Computed values

Zr<sub>2</sub>CS MAX phase [P6<sub>3</sub>/mmc, no. 194], ε<sub>biax</sub> = +1.2% in the (11-20) plane / PET-OMAD-S (machine-learned potential) / strain energy 4.248 meV atom⁻¹ / average in-plane stress (tensile positive) 3.744 GPa
tetragonal HgCu<sub>2</sub>I<sub>4</sub>, ε<sub>biax</sub> = +2.4% in the (100) plane / DFT (LDA) / conduction-band effective mass 0.16 mₑ
SiGe<sub>2</sub>N<sub>4</sub> [P2<sub>1</sub>/m, no. 11], ε<sub>biax</sub> = +1% in the (001) plane / DFT (r2SCAN) / longest center-to-vertex distance in the N coordination polyhedron 1.860 Å / out-of-plane strain ε<sub>⊥</sub> for the (001) orientation -0.757 %
SrHfBr2 [P-3m1] / PET-MAD-S 1.6 (machine-learned potential) / formation energy -0.81 eV atom⁻¹
ordered Ge<sub>0.25</sub>Si<sub>0.75</sub>O<sub>2</sub> [C2, no. 5], ε<sub>biax</sub> = -1.6% in the (001) plane / HSE06@PBE / calculated min. direct gap 6.774 eV
ordered Sn<sub>0.125</sub>Ge<sub>0.875</sub> [P3m1, no. 156], +3% biaxial strain in (0001), no Poisson relaxation / SevenNet-0 (machine-learned potential) / strain energy 11.63 meV atom⁻¹ / average in-plane stress (tensile positive) 2.374 GPa
ReWS<sub>2</sub>Se<sub>2</sub> [P-6m2, no. 187] / DFT (LDA) / Fermi-level density of states 0.735 states/eV per atom / largest atomic spin magnetic moment 0.000 μ_B / spin polarisation near the Fermi level -9.74 %
B2 RhAl [Pm-3m] / DFT (LDA) / average DOS within approximately ±0.2 eV of the Fermi level 0.258 states/eV per atom / Fermi velocity averaged over the Fermi surface 5.880 10⁵ m/s / Voigt–Reuss–Hill shear modulus 105.2 GPa / aggregate Young's modulus Y (VRH) 272.5 GPa / C<sub>11</sub> 329.7 GPa / C<sub>12</sub> 168.4 GPa
MoSSe [P-6m2], +5.4% shear strain between [1-100] and [11-20] / GFN1-xTB (tight binding) / strain energy 8.802 meV atom⁻¹ / τ 2.749 GPa
Cu<sub>3</sub>Ba<sub>2</sub>O<sub>4</sub>Cl<sub>2</sub> [I4/mmm, no. 139] / DFT (r2SCAN) (remark: doubtful: it includes the strain energy of another functional's geometry) / formation energy -1.73 eV atom⁻¹
SnMgSeTe [P4/mmm, no. 123], uniaxial [110] strain of +1.5%, laterally clamped / DFT (PBE) / strain energy 1.751 meV atom⁻¹ / axial stress under uniaxial loading (tensile positive) 1.488 GPa
Ga4AlAs5 [I-4m2] / HSEsol / calculated energy band gap 1.19 eV [measured: Al0.2Ga0.8As (alloy, F-43m): band gap = 1.7 eV (film, host layers of quantum well solar cell)]